Computed values

[r2SCAN+rVV10] bare tungsten (110) substrate, band of the in-plane vibration of H bonded to three W (the lower in wavenumber of 2 such; 2 modes per cell) at the reacting site after the step H2 → H* + H* (H2 dissociates at a bond to H), cell area 1.1 nm² (remark: such values missed their lab check in r2SCAN+rVV10; the product may have lower forms): ω_harm (intensity-weighted mean) = 790 cm-1, harmonic frequency ω of the deuterated analog (D for H) = 559 cm-1
[DFT-LDA] monoclinic P21/c Hf₀.₅Zr₀.₅O₂ co-doped with Lu (12.5%) and Ta (12.5%) on the cation sublattice, relaxed lattice parameters and positions (zero stress), one Hf₁₂Zr₁₂Lu₄Ta₄O₆₄ SQS, no configurational averaging (remark: not checked against measurements): relative energy with respect to the ferroelectric Pca2_1 phase = -35.3 meV per formula unit
[PBEsol on r2SCAN geometries] an extra Li atom in amorphous ZrO2, charge +1, Fermi level at mid-gap, mean over cells' lowest sites (remark: not checked against measurements; a learned potential made the glass): E_sol vs. bulk Li = -2.71 eV, solution energy relative to an isolated Li atom = -4.39 eV
[r2SCAN meta-GGA] amorphous In-Ga-Zn oxide (In:Ga:Zn = 2:3:1), O atom (bonded to 1 In, 2 Ga and 1 Zn at 1.83 to 2.37 Å), defect-free, quenched sample 1 (remark: such values missed their lab check; a learned potential made the glass): ¹⁷O quadrupolar coupling constant C_Q = 4.16 MHz, electric field gradient asymmetry parameter = 0.63